First-principles data

| Compound | Symmetry | Theory | Result |
|---|---|---|---|
| Ra2LuBiO6 | Fm-3m | r²SCAN | highest-frequency O NQR line 1.66 MHz |
| RbEuIrH6 | F-43m | r²SCAN | highest-frequency H NQR line 0.060 MHz |
| Ba2CeFeO6 | Fm-3m | r²SCAN+U | highest-frequency O NQR line 1.11 MHz |
| Cs2SrGeCl6 | Fm-3m | r²SCAN+rVV10 | highest-frequency Cl NQR line 6.47 MHz |
| Rb$_{2}$CaCdCl$_{6}$ | Fm$\bar{3}$m | r²SCAN+rVV10 | highest-frequency Cl NQR line 6.93 MHz |
| Cu3MgMn4O12 | Im-3 | r²SCAN+U | highest-frequency O NQR line 1.49 MHz |
| RaBe$_{2}$As$_{2}$ | I4/mmm | r²SCAN | highest-frequency As NQR line 7.16 MHz |
| NaBiMgCl$_{6}$ | P$\bar{3}$1c | r²SCAN+rVV10 | highest-frequency Cl NQR line 9.17 MHz |